DFT results

compound & system & method & final-state length of the newly formed Ge–O bond [Å] \\
\hline
Ge(100)-(2×1):F with one F per dimer atom & etch step (*Ge)2(*GeF)GeF + H2O(g) → (*Ge)2(*GeF)Ge(OH) + HF(g) (H2O replacing F), 1.28 nm² cell & r²SCAN+rVV10 & 1.77 \\